Calculated properties

r²SCAN+rVV10 gives Sr/W co-substituted Pca2₁ HfO₂ (Sr on 3.12% of cation sites, W on 3.12% of cation sites) (0 GPa, Hf₃₀SrWO₆₄ quasirandom supercell, single configuration, single domain, 1-axis on the long axis, 3-axis on the polarization vector as defined from cubic fluorite) a clamped-ion piezoelectric constant e33 of 0.62 C/m², an internal-strain part of the piezoelectric constant e33 of -2.13 C/m² and a clamped-ion elastic constant C33 of 449 GPa.
r²SCAN+rVV10 predicts that polar orthorhombic (Pca21) Hf₀.₇₅Zr₀.₂₅O₂ with Ti on 6.25% of the cation sites (0 GPa, Hf₂₃Zr₇Ti₂O₆₄ quasirandom supercell, single configuration, single domain, 1-axis on the long axis, 3-axis on the polarization vector as defined from cubic fluorite) has a clamped-ion piezoelectric constant e33 of 0.64 C/m², an internal-strain part of the piezoelectric constant e33 of -2.29 C/m² and a clamped-ion elastic constant C33 of 448 GPa.